Calculated properties

AlO6ScY2 (P-6m2, hexagonal), +0.5% biaxial strain in the (0001) plane | GGA-PBE | energy difference ΔE with respect to the unstrained lattice: 0.443 meV atom⁻¹ | mean in-plane stress σ∥ (positive = tensile): 1.196 GPa
Hf3Ge3N8 (R3) | PBE0@PBE | calculated Eg: 3.14 eV